r2SCAN run on BiAlRhO6 (space group P-31c) finished: average vibrational frequency of the bismuth atoms = 127 cm-1, average vibrational frequency of the aluminum atoms = 383 cm-1, average vibrational frequency of the rhodium atoms = 273 cm-1, average vibrational frequency of the oxygen atoms = 442 cm-1